Calculated properties

Within r2SCAN+rVV10, KTe$_{6}$ (C2/c, No. 15) is found to have a main component V$_{zz}$ of the EFG tensor at K of -0.88 ×10²¹ V/m², a quadrupole asymmetry parameter for potassium of 0.49, an absolute value of eQV_zz/h at the potassium nucleus of 1.29 MHz and a highest nuclear quadrupole resonance frequency of potassium of 0.668 MHz.

PdRb$_{2}$H$_{4}$ (P4$_{2}$/mnm, No. 136) was studied in r²SCAN, where its main component V$_{zz}$ of the EFG tensor at Rb equals 1.83 ×10²¹ V/m², its quadrupole asymmetry parameter for rubidium equals 0.00, its absolute value of eQV_zz/h at the rubidium nucleus equals 5.91 MHz and its highest nuclear quadrupole resonance frequency of rubidium equals 2.96 MHz.

Within r2SCAN+rVV10, AlPtCa$_{2}$ (R3m, No. 160) is found to have a main component V$_{zz}$ of the EFG tensor at Al of 4.37 ×10²¹ V/m², a quadrupole asymmetry parameter for aluminum of 0.00, an absolute value of eQV_zz/h at the aluminum nucleus of 15.5 MHz and a highest nuclear quadrupole resonance frequency of aluminum of 4.65 MHz.

Ti4InC2S (P-6m2) was studied in r²SCAN, where its main component V$_{zz}$ of the EFG tensor at In equals -23.9 ×10²¹ V/m², its quadrupole asymmetry parameter for indium equals 0.00, its absolute value of eQV_zz/h at the indium nucleus equals 445 MHz, its highest nuclear quadrupole resonance frequency of indium equals 74.2 MHz, its main component V$_{zz}$ of the EFG tensor at C equals 0.28 ×10²¹ V/m² and its quadrupole asymmetry parameter for carbon equals 0.00.

Within r2SCAN+rVV10, ScBe$_{2}$RbCl$_{8}$ (R-3, No. 148) is found to have a main component V$_{zz}$ of the EFG tensor at Rb of 3.16 ×10²¹ V/m², a quadrupole asymmetry parameter for rubidium of 0.00, an absolute value of eQV_zz/h at the rubidium nucleus of 10.2 MHz, a highest nuclear quadrupole resonance frequency of rubidium of 5.10 MHz, a main component V$_{zz}$ of the EFG tensor at Be of -0.37 ×10²¹ V/m² and a quadrupole asymmetry parameter for beryllium of 0.00.

KBaVCl6 (P-31c) was studied in r2SCAN+U+rVV10, where its main component V$_{zz}$ of the EFG tensor at Cl equals 8.74 ×10²¹ V/m², its quadrupole asymmetry parameter for chlorine equals 0.42, its absolute value of eQV_zz/h at the chlorine nucleus equals 17.3 MHz and its highest nuclear quadrupole resonance frequency of chlorine equals 8.87 MHz.

Within r²SCAN, omega-Al$_{7}$Cu$_{2}$Fe is found to have a main component V$_{zz}$ of the EFG tensor at Fe of 0.60 ×10²¹ V/m², a quadrupole asymmetry parameter for iron of 0.00, a main component V$_{zz}$ of the EFG tensor at Cu of -1.61 ×10²¹ V/m², a quadrupole asymmetry parameter for copper of 0.07, an absolute value of eQV_zz/h at the copper nucleus of 8.56 MHz and a highest nuclear quadrupole resonance frequency of copper of 4.28 MHz.

CoZr$_{6}$Si$_{2}$ (P-62m, No. 189) was studied in r²SCAN, where its main component V$_{zz}$ of the EFG tensor at Co equals 8.92 ×10²¹ V/m², its quadrupole asymmetry parameter for cobalt equals 0.00, its absolute value of eQV_zz/h at the cobalt nucleus equals 90.5 MHz, its highest nuclear quadrupole resonance frequency of cobalt equals 19.4 MHz, its main component V$_{zz}$ of the EFG tensor at Si equals 2.45 ×10²¹ V/m² and its quadrupole asymmetry parameter for silicon equals 0.00.

Zr$_{2}$AsP (R3m, No. 160) was studied in r²SCAN, where its main component V$_{zz}$ of the EFG tensor at As equals 0.10 ×10²¹ V/m², its quadrupole asymmetry parameter for arsenic equals 0.00, its absolute value of eQV_zz/h at the arsenic nucleus equals 0.747 MHz, its highest nuclear quadrupole resonance frequency of arsenic equals 0.373 MHz, its main component V$_{zz}$ of the EFG tensor at P equals 1.12 ×10²¹ V/m² and its quadrupole asymmetry parameter for phosphorus equals 0.00.

RhLa$_{2}$Si (Amm2, No. 38) was studied in r²SCAN, where its main component V$_{zz}$ of the EFG tensor at Rh equals -11.6 ×10²¹ V/m², its quadrupole asymmetry parameter for rhodium equals 0.08, its main component V$_{zz}$ of the EFG tensor at Si equals -0.73 ×10²¹ V/m² and its quadrupole asymmetry parameter for silicon equals 0.94.

Within r2SCAN+U, defect antifluorite FeLi$_{5}$O$_{4}$ is found to have a main component V$_{zz}$ of the EFG tensor at Fe of -5.31 ×10²¹ V/m² and a quadrupole asymmetry parameter for iron of 0.37.

AuPdBa$_{2}$ (P4/mmm, No. 123) was studied in r²SCAN, where its main component V$_{zz}$ of the EFG tensor at Ba equals 1.27 ×10²¹ V/m², its quadrupole asymmetry parameter for barium equals 0.09, its absolute value of eQV_zz/h at the barium nucleus equals 7.25 MHz, its highest nuclear quadrupole resonance frequency of barium equals 3.63 MHz, its main component V$_{zz}$ of the EFG tensor at Pd equals -0.55 ×10²¹ V/m² and its quadrupole asymmetry parameter for palladium equals 0.00.